DFT results

Calculations on a C_O-V_O pair in ordered Hf0.5Zr0.5O2 (Pc, #7) (polar orthorhombic phase, Hf and Zr in alternate (001) planes, charge +3, spin 1/2, on the O site with 1 Hf and 2 Zr at a mean 2.11 Å and the O site with 2 Hf and 1 Zr at a mean 2.11 Å, about C1 symmetry, nucleus: Zr with 7 O at 2.09 to 2.29 Å, 3.18 Å from the atom with the most spin) with DD-PBE0 on HSE06 geometries yield a ⁹¹Zr quadrupole coupling constant CQ of 22.7 MHz and a Voronoi spin population of the atom of 0.011 electrons. Calculations on Sn on Zr's site in monoclinic ZrO2 (P21/c) (charge +1, spin 1/2, about C1 symmetry, nucleus: Zr with 7 O at 2.05 to 2.27 Å, 2.27 Å from the atom with the most spin) with hybrid DFT (HSE06) yield a ⁹¹Zr quadrupole coupling constant CQ of -32.9 MHz, a η_EFG of 0.58, a Voronoi spin population of the atom of -0.013 electrons, a Ns↑ − Ns↓ in the atom's PAW sphere of -0.002 electrons, a Np↑ − Np↓ in the atom's PAW sphere of -0.001 electrons and a d-projected spin magnetization within the atom's PAW sphere of -0.010 electrons.